{"formula": "simple cubic Bi", "sg": "Pm-3m", "xc": "PBEsol", "remark": "doubtful", "mean Fermi velocity [10⁵ m/s]": 16.93}
{"formula": "L10 NiCu", "sg": "P4/mmm", "xc": "r2SCAN", "mean Fermi velocity [10⁵ m/s]": 3.217}
{"formula": "1T-TiSe₂", "sg": "P3̄m1", "xc": "LDA", "mean Fermi velocity [10⁵ m/s]": 4.467}
{"formula": "zinc-blende MnN", "case": "+1% biaxial strain in the (110) plane", "xc": "PBE", "mean Fermi velocity [10⁵ m/s]": 1.351, "mean in-plane stress, positive in tension [GPa]": 1.312}
{"formula": "TiGe", "sg": "P63/mmc", "xc": "PBE", "remark": "doubtful", "mean Fermi velocity [10⁵ m/s]": 2.700}
{"formula": "MoTiN₂", "sg": "P3̄m1", "case": "on the lattice of HfMoN2", "xc": "PBEsol", "remark": "doubtful", "mean Fermi velocity [10⁵ m/s]": 3.176}
{"formula": "Ag", "sg": "Im3̄m", "xc": "PBE", "mean Fermi velocity [10⁵ m/s]": 13.64, "elastic constant C11 [GPa]": 80.90, "elastic constant C12 [GPa]": 89.44, "elastic constant C44 [GPa]": 51.43}
{"formula": "AuInSb₂", "sg": "P3m1", "case": "on the lattice of InGaSb2", "xc": "PBE+SOC", "remark": "doubtful", "mean Fermi velocity [10⁵ m/s]": 4.156}
{"formula": "SiSn", "sg": "Fm3̄m", "xc": "PBE", "remark": "doubtful", "mean Fermi velocity [10⁵ m/s]": 12.64}
{"formula": "Ru₂TaTi", "sg": "Fm3̄m", "case": "at 3 GPa", "xc": "revPBE", "mean Fermi velocity [10⁵ m/s]": 3.398}
{"formula": "L12 Ni₃Ge", "sg": "Pm3̄m", "xc": "PBE", "mean Fermi velocity [10⁵ m/s]": 1.630}
{"formula": "SbZn₃", "sg": "Pm3̄m", "case": "on the lattice of TiZn3", "xc": "WC", "remark": "doubtful", "mean Fermi velocity [10⁵ m/s]": 12.60}
{"formula": "gamma-CuTi-type AgTi", "xc": "PW91", "remark": "doubtful", "mean Fermi velocity [10⁵ m/s]": 2.669}
{"formula": "ZrN", "sg": "P63/mmc", "xc": "PBEsol", "remark": "doubtful", "mean Fermi velocity [10⁵ m/s]": 4.636}
{"formula": "ScAuAsCl", "sg": "P3m1", "xc": "PBE+rVV10L", "remark": "doubtful", "mean Fermi velocity [10⁵ m/s]": 1.816}
{"formula": "β-MgPd₃", "sg": "Pm3̄m", "xc": "PBEsol", "remark": "doubtful", "mean Fermi velocity [10⁵ m/s]": 3.560}